At the PBE+D3(BJ) level, In3GaSe2S2 (P3m1) ((0001) plane strained biaxially by +1.5%) shows a V/N of 27.0 A^3/atom.